First-principles data

PW91 gives HfNF(110) [F-43m, #216] (16.3 Å slab) an electron affinity of 1.80 eV.
PBE gives Zn2PI(11-20) [R3m, #160] (8.1 Å slab) (remark: doubtful: it includes the strain energy of another functional's geometry) a surface energy of 0.24 J/m2.
PBE gives C16 Al2Cu(100) (12.0 Å slab) a work function of 4.33 eV.
r2SCAN gives the (11-20) surface of In2Al3As5 [R3m] (8.3 Å film) (remark: doubtful: it includes the strain energy of another functional's geometry) a surface energy of 0.67 J/m2.